{"formula": "tungsten carbide (WC)", "sg": "Pm-3m", "expt.": "WC (P-6m2): shear modulus = 270 GPa (ceramic, typical value); WC (hexagonal, P-6m2): Young's modulus = 700 GPa", "xc": "r2SCAN", "shear modulus [GPa]": 137, "Young's modulus [GPa]": 357}